Calculated properties

KAgZrF6 (P312), bromine-on-fluorine substitution (Br(F)), doped with 8.33% bromine | HSE06 hybrid DFT | theoretical largest gap near E_F: 4.787 eV | theoretical HOMO-LUMO gap: 4.787 eV
K2CdN12 (C2/m) | r2SCAN meta-GGA | theoretical largest gap near E_F: 3.493 eV | theoretical HOMO-LUMO gap: 3.493 eV
AcOH (F-43m) | LAK | theoretical largest gap near E_F: 4.268 eV | theoretical HOMO-LUMO gap: 4.268 eV
Pd2TlSe3 (P-3m1), germanium-on-thallium substitution (Ge(Tl)), 1-in-6 replacement | HSE06 hybrid DFT (remark: doubtful) | theoretical largest gap near E_F: 0.591 eV